{"compound": "Ba3Sn2", "space_group": "P4_32_12", "system": "+1% [001] uniaxial strain, lateral dimensions fixed", "method": "PBE0@PBE", "remark": "doubtful: the k-points may have missed a band edge, or a crossing of bands", "computed energy band gap [eV]": 1.45}
{"compound": "NaLaTi2O6", "space_group": "P4/mmm", "system": "at p = 12 GPa", "method": "revPBE+U", "elastic tensor component C33 [GPa]": 376.5, "elastic tensor component C44 [GPa]": 85.99}
{"compound": "Mg2Cd4BeSe7", "space_group": "R3m", "method": "GGA-PBEsol", "electron effective mass m* [m0]": 0.11}
{"compound": "Na3FeO4", "space_group": "Pmn2_1", "system": "ε_biax = +0.8% in the (001) plane", "method": "GGA-PBE", "maximum local spin moment [Bohr magnetons]": 2.104}